Computed values

Task: estimate the optB88-vdW//rev-vdW-DF2 result for the reaction Ta(C2H5)F4* → TaF4* + C2H5* on Al-terminated Al3Ta(110) (remark: this method puts whole depositions too far uphill).
Answer: reaction energy relative to isolated adsorbed species, without coadsorbate interactions -0.09 eV

Task: estimate the r2SCAN+rVV10 result for 1H-WSe2 monolayer, free-standing, with one top-side Se point vacancy and one K atom (adsorbed from below).
Answer: Bader partial charge of potassium 0.89 e, Hirshfeld atomic spin moment, K 0.00 Bohr magnetons, spin moment of the whole cell (N↑ − N↓) 1 Bohr magnetons and shortest K-Se distance 3.19 angstrom

Task: estimate the ωB97M-V//r2SCAN+rVV10 result for MoO2Cl2 adsorbed on a full inhibitor layer of butylphosphonic acid (bound by BuPO3H2 + OH* → PC4H10O3* + H2O; 3.4 per nm²), less one molecule per cell, on amorphous SiO2 surface with an OH density of 4.1 nm⁻² (1.45 nm² of surface per supercell) (remark: not checked against measurements; one patch of a glass that a learned potential made; the slab has a lower form).
Answer: E_ads of the molecule (negative = bound) -1.26 eV

Q: What does r2SCAN meta-GGA give for the (332)[1-10] symmetric tilt boundary of C11b-MoSi2?
A: The distance from the center of the largest interstitial hole to the nearest nucleus is 2.12 angstrom.

Task: estimate the r2SCAN+rVV10//rev-vdW-DF2 result for the surface step NH3* + F* ⟶ NH2* + HF* on TaSi2(10-12) terminated by Si (remark: the same calculation in rev-vdW-DF2 missed its lab check; the saddle is mainly another motion than the bond's breaking).
Answer: activation barrier with respect to the separately adsorbed reactants 1.33 eV

Q: What does PBE0-D3(BJ) give for the gas-phase reaction SeF → Se + F?
A: The Se-F internuclear distance to the outgoing ligand in the undissociated reactant is 1.737 angstrom, the total Wiberg-Mayer bond order to the leaving ligand is 0.87, the relaxed bond force constant k_relaxed for the bond that dissociates is 450 N/m, the Σq_Bader over the atoms of the leaving ligand, reactant state is -0.59 e and the vertical electronic dissociation energy (unrelaxed fragments) is 333 kJ mol⁻¹.

Task: estimate the PBEsol ΔSCF on r2SCAN geometries result for Cl on S's site next to interstitial H in 2H-WS2 in P63/mmc (2H polytype, at the measured lattice, charge 0, atom: S with 3 W at 2.38 to 2.41 Å, 3.7 Å from the defect) (remark: such values missed their lab check, which had only other elements).
Answer: S 2p core-level binding energy shift from the defect-free crystal -0.16 eV

Q: What does LAK on r2SCAN geometries give for an O atom (bonded to 2 Ga and 1 Zn; 2.65 Å from the defect) at interstitial H (charge +1; as a hydroxyl; nearest metals Ga at 2.4 Å, Zn at 2.6 Å, Zn at 2.8 Å, Ga at 2.8 Å and In at 3.0 Å) in a-InGaZnO (In:Ga:Zn = 1:1:2) (remark: such values missed their lab check; a learned potential made the glass)?
A: The oxygen-17 quadrupolar coupling C_Q is 5.42 MHz.

Q: What does a mean-field microkinetic model on rev-vdW-DF2 (worse than guessing on published processes) give for thermal ALD of molybdenum films on Mo(110) from MoOF4, with Si2H6 as the second reactant (doses: 10 Pa for 2 s then 100 Pa for 10 s, with 5 s purges) (remark: this model missed its lab check; some by-products' volatility is assumed; by-products leave only because the model's crowding weakens their binding; self-limited growth)?
A: The net growth per cycle (GPC) of Mo at 200 °C is 4.2 atoms/nm², the net growth per cycle (GPC) of Mo at 300 °C is 7.0 atoms/nm² and the net growth per cycle (GPC) of Mo at 400 °C is 9.2 atoms/nm².

Task: estimate the DD-r2SCAN result for interstitial Au in α-Al2O3 in R-3c (net spin 1 μB at charge +2 and 0 μB at charge +1) (remark: the same atoms are lower as another defect; it has rearranged away from the named sites).
Answer: ΔQ in the one-dimensional configuration coordinate diagram (+2/+1) 5.97 amu^½ Å and largest single-atom relaxation between charge states +2 and +1 0.40 angstrom

Q: What does RPBE//r2SCAN+rVV10 give for the reaction AcOH → C2H3O2* + H* (by C-H scission; AcOH = acetic acid) on bare Pt(111) (1.07 nm² cell) (remark: not checked against measurements; its electronic state is in doubt)?
A: The ΔE_rxn (separated reactants → adsorbed products, surface annealed) is 0.48 eV.

Q: What does ωB97M-V without VV10//ωB97X-D3(BJ) give for gaseous ZnF(NH2) (name: amidofluorozinc) (remark: not checked against measurements)?
A: The orientationally averaged static electronic polarizability is 4.81 Å3.

Q: What does rev-vdW-DF2 give for the conversion of adsorbed CHCHC(C)O and adsorbed oxygen into adsorbed CCHC(C)O and adsorbed OH on Ru(10-15) (remark: this method missed its lab check)?
A: The activation barrier with respect to the separately adsorbed reactants is 1.29 eV.

Q: What does r2SCAN+rVV10 give for a surface Ti atom (bonded to H and 7 Si, and to N and Si of the adsorbate; 0.1 Å above the adsorbate-free surface's top heavy atom) beside reacted trisilylamine (split into H8NSi3 (on Si and Ti) and H (on Si and Ti)) on clean C54-TiSi2(001) (coverage 0.64 × 10¹⁴ cm⁻²) (remark: the thin slab distorts; the surface is metastable, as it has a lower form; other products may be lower)?
A: The d_Ti-H is 2.04 angstrom, the distance from Ti to its nearest bonded Si neighbour is 2.59 angstrom, the longest Ti–Si bond is 2.92 angstrom, the Ti–N bond length to the adsorbate is 2.44 angstrom and the Ti–Si bond length to the adsorbate is 2.82 angstrom.

Task: estimate the RPBE//rev-vdW-DF2 result for ScI adsorbed on Al/Sc-terminated Al3Sc(111) (remark: the same calculation in rev-vdW-DF2 missed its lab check).
Answer: E_f [reference phases: Sc(s), HI(g), H2(g)] -1.99 eV

Task: estimate the ωB97X-D3(BJ) result for the transition state of the gas-phase silylation TaF5 + SiH2Cl2 → Ta(SiHCl2)F4 + HF (singlet path).
Answer: interatomic distance R(Ta-F) of the cleaving bond 2.23 angstrom, Ta-F Mayer bond order (breaking bond) 0.39, interatomic distance R(H-Si) of the cleaving bond 1.96 angstrom, H-Si Mayer bond order (breaking bond) 0.27, interatomic distance R(Ta-Si) of the incipient bond 2.80 angstrom and Mayer bond order of the incipient Ta···Si bond 0.50

Task: estimate the HSE06 hybrid DFT result for Ge_db + H (site back-bonded to three Ge) near the interface of a SiO2 film on a Ge(001) substrate (0.7 Å from interface 1 on the Ge side) (remark: one site in one model; a lower structure may be missing; not checked against measurements).
Answer: energy released on binding a free H atom, with the defect in charge state 0 both before and after 3.10 eV, binding energy referenced to a single H atom in vacuum (p-type limit with EF at the Ge VBM, positive for exothermic binding) 3.05 eV, BE relative to gas-phase atomic H (EF = (EC + EV)/2 of Ge, positive = favorable binding) 2.72 eV and binding energy relative to an isolated H atom with the Fermi level at the Ge conduction band minimum (positive = bound) 2.39 eV

Task: estimate the HSE06 hybrid DFT result for Cr_i in zinc-blende boron phosphide (remark: a lower state may be missing; this method missed its lab check on levels).
Answer: spectral width of the emission at T = 300 K (e⁻ capture, initial q = +1) 0.20 eV

Task: estimate the r2SCAN+rVV10 result for (Y, W) co-doped monoclinic ZrO2 (P21/c) with 12.5% Y and 6.25% W on the cation sites (zero external stress, random alloy modelled by one Zr26Y4W2O64 SQS) (remark: not checked against measurements).
Answer: calculated energy gap (counting any defect levels) 2.89 eV

Q: What does PBE0-D3(BJ)/SMD//B3LYP-D4 give for the attack of aqueous HF on Si(GeH3)(OH)2–H (molecular model of SiGe) with Si–H bond rupture (3 additional explicit water molecules, 1 M etchant, associative mechanism) (remark: this method missed its lab check; the change with temperature is unreliable)?
A: The per-bond log10 TST rate (rate in s⁻¹) for 1 M etchant at T = 80 °C is 2.3.

Q: What does DFT (PBEsol) give for perovskite SrTiO3 ((001) film clamped to the lattice of CaRuO3, space group I4cm) (remark: not checked against measurements)?
A: The softest optical mode frequency at Γ (20 atoms per cell, LO-TO splitting not included) is 90 cm⁻¹ and the ω_max(Γ) (optical modes, 20-atom cell, no LO-TO splitting) is 838 cm⁻¹.

Task: estimate the B2GP-PLYP-D3(BJ)//ωB97X-D3(BJ) result for the gas-phase dissociative electron attachment e⁻ + AlMe2(Me-amd) → AlMe2 + Me-amd⁻ (Me-amd: N,N'-dimethylacetamidinato) (remark: not checked against measurements).
Answer: thermochemical threshold at 0 K 3.47 eV

Task: estimate the scalar-relativistic PBE0 result for the Y + Sn system (two neutral atoms in free space) (lowest-energy state found, zero impact parameter, as a function of c.m. collision energy) (remark: not checked against measurements).
Answer: r_min(E = 1000 eV) 0.696 angstrom and r_min(E = 3000 eV) 0.4899 angstrom

Q: What does LAK on r2SCAN geometries give for an O atom (bonded to 1 In, 1 Ga and 1 Zn at 1.80 to 2.13 Å) in a-InGaZnO (In:Ga:Zn = 4:1:1) (non-defective cell, melt-quench realization 1) (remark: such values missed their lab check; a learned potential made the glass)?
A: The oxygen-17 quadrupolar coupling C_Q is 4.34 MHz.

Q: What does r2SCAN meta-GGA give for the β-Sn symmetric tilt GB (rotation axis [1-10], GB plane (552)) (remark: r2SCAN puts another bulk phase lower; may depend on the cell's size; the boundary is a wide layer)?
A: The minimum Sn-Sn distance is 2.93 angstrom.

Q: What does PBEsol ΔSCF on r2SCAN+rVV10 geometries give for a C atom (bonded to 3 F and C) of intact adsorbed CF3COOH on NiSi(010) (clean surface, Pnma indexing, b = shortest axis) (coverage 0.89 × 10¹⁴ cm⁻²) (remark: its lab check passed, but had no case like this; the thin slab distorts; the surface is metastable, as it has a lower form; at best metastable, as a reacted form is lower)?
A: The BE(C 1s) relative to the Fermi edge with single-line experimental calibration is 291.54 eV.

Q: What does PBE0-D3(BJ)//ωB97X-D3(BJ) give for electron-impact ion-pair formation from gas-phase VO2Cl giving VO2⁺ and Cl⁻ (remark: not checked against measurements)?
A: The thermochemical threshold at 0 K is 9.42 eV.

Task: estimate the transition-state theory on PBEsol with r2SCAN+rVV10's prefactor result for a lone Au adatom on a single pseudomorphic Au layer supported on W(110) (remark: not checked against measurements; the added element's arrangement is assumed).
Answer: jump rate per path along the easiest diffusion direction at 25 °C 3.2e+06 s⁻¹, jump rate per path along the easiest diffusion direction at 100 °C 4.1e+07 s⁻¹, jump rate per path along the easiest diffusion direction at 250 °C 7.4e+08 s⁻¹ and jump rate per path along the easiest diffusion direction at 400 °C 3.7e+09 s⁻¹

Task: estimate the HSE06 hybrid DFT result for a Va_O-Va_Sc pair in cubic scandia in Ia-3 (most stable geometry for each charge state) (remark: the supercell may bias an open shell's anisotropy; not checked against measurements).
Answer: lowest principal value of the elastic dipole tensor for q = -2, EF = E_VBM (positive = expansive) 5.1 eV, elastic dipole tensor, middle principal component, q = -2, EF at VBM, positive if the defect expands the lattice 7.0 eV and maximum eigenvalue of the elastic dipole tensor Pij for q = -2 and EF = E_VBM (positive = expansive) 12.0 eV

Task: estimate the r2SCAN+rVV10 result for single Sc atom on a freestanding h-BN sheet, one layer thick, with one N atom removed (remark: this method missed its lab check).
Answer: ΔETS for atom permeation, referenced to the gas-phase atom 0.32 eV, transition-state energy of through-layer migration, bulk scandium as reference 4.52 eV and energy at the top of the pass-through path measured from the adatom state on the pristine monolayer 0.97 eV

Task: estimate the scalar-relativistic r2SCAN result for the Sn + Cs system (two neutral atoms in free space) (lowest electronic state found, positive when Cs carries the partial positive charge).
Answer: dipole moment with the atoms 0.8 Å apart -0.90 D, dipole moment with the atoms 0.9 Å apart 0.96 D, dipole moment with the atoms 1 Å apart 2.12 D, dipole moment with the atoms 1.1 Å apart 3.45 D, dipole moment with the atoms 1.2 Å apart 4.43 D and dipole moment with the atoms 1.3 Å apart 5.09 D

Q: What does ωB97M-V//r2SCAN+rVV10 give for H2O2 adsorbed on amorphous InGaZnO4 with 6.9 OH per nm² (coverage 0.86 per nm², intact) (remark: not checked against measurements; one small patch, and a learned potential made the glass; the surface is metastable, as it has a lower form)?
A: The Ead (negative values indicate attraction to the surface) is -1.18 eV.